Computed values

F replacing O adjacent to W replacing Hf in ordered Hf0.5Zr0.5O2 (space group Pc) (polar orthorhombic phase, Hf and Zr in alternate (001) planes, charge 0, spin 3/2, on the O site with 2 Hf and 1 Zr at a mean 2.11 Å, about C1 symmetry, nucleus: Zr with 7 O at 2.04 to 2.25 Å, 3.35 Å from the atom with the most spin) was studied in PBEsol on HSE06 geometries (remark: not checked against measurements), where its quadrupole interaction constant eQV_zz/h for zirconium-91 equals 16.0 MHz.

Within DD-PBE0 on HSE06 geometries, Ca on Zr's site next to Cl on O's site in monoclinic ZrO2 (space group P21/c) (charge 0, spin 1/2, on the O site with 3 Zr at a mean 2.09 Å, about C1 symmetry, nucleus: Zr with 7 O at 2.07 to 2.29 Å and 1 Cl at 2.87 Å, 2.13 Å from the atom with the most spin) (remark: this charge is never the stable one) is found to have a quadrupole interaction constant eQV_zz/h for zirconium-91 of -24.6 MHz and a N↑ − N↓ in the atom's Voronoi cell of -0.011 electrons.